DFT results

* fluorite-type SrCl2 [No. 225], -2% biaxial strain in the (001) plane: HSE06+D3(BJ)-ATM calculated smallest direct gap 6.704 eV; vs experimental value: unstrained SrCl2 (Fm-3m): band gap = 7.5 eV